Simulation summary

r2SCAN gives Hf diffusion along the Σ11 (113)[1-10] symmetric tilt grain boundary in fcc Ir (remark: this method missed its lab check) a segregation energy relative to the most stable site in bulk Ir (negative = favourable) of -0.30 eV.